Computed values

| crystal | space group | functional | result |
|---|---|---|---|
| InB3N3P | P3m1 | r2SCAN+D3(BJ) | density 3.451 g/cm³; mean distance to the nearest neighbour 1.770 Å; lattice constant a 2.782 Å; lattice constant c 15.82 Å; mean distance from the In site to its 3 nearest neighbours 2.152 Å |
| PbSnP2 | R3m | PBE | density 4.888 g/cm³; mean distance to the nearest neighbour 2.583 Å; lattice constant a 4.064 Å; lattice constant c 27.63 Å; mean distance from the P site to its first shell of neighbours 2.633 Å |
| scandium yttrium aluminum nitride Sc2Y2AlN5 | I4mm | PBE | density 4.840 g/cm³; mean distance to the nearest neighbour 2.160 Å; lattice constant a 3.311 Å; lattice constant c 22.83 Å; mean distance from the Y site to its 6 nearest neighbours 2.381 Å |
| GaAlB2N4 | P-42m | PBEsol | density 4.413 g/cm³; mean distance to the nearest neighbour 1.697 Å; lattice constant a 3.961 Å; lattice constant c 4.181 Å; mean distance from the N site to its 4 nearest neighbours 1.755 Å |